| Formula | Case | Functional | Remark | Result |
|---|---|---|---|---|
| splitting of surface-bound SiCl₂OC(CH₃)(CHC(CH₃)(O)) into surface-bound acac and SiCl₂ fragments on the RhSi(011) slab terminated by silicon (structure type MnP, cell edges b < a < c) | acac: acetylacetonate | harmonic transition-state theory on rev-vdW-DF2 | this method missed its lab check on barriers; the saddle has no imaginary mode on a rigid slab | log₁₀ of the forward rate constant kf (s⁻¹) at 200 °C 3.9; log₁₀ of the forward rate constant kf (s⁻¹) at 300 °C 5.8; log₁₀ of the forward rate constant kf (s⁻¹) at 400 °C 7.1; log10 of the backward rate constant in site⁻¹ s⁻¹ at 300 °C and unit coverages 8.6 |
| ZnO | bismuth at the zinc position (Bi_Zn), lowest-energy configuration for each charge state | DD-r2SCAN | not checked against measurements | minimum principal component of the elastic dipole tensor, charge state +3, Fermi level at the valence band maximum (positive for expansion) 16.8 eV; elastic dipole tensor, middle principal component, q = +3, EF at VBM, positive if the defect expands the lattice 24.5 eV; maximum principal elastic dipole, charge +3, EF − E_VBM = 0 (positive for expansion) 24.5 eV |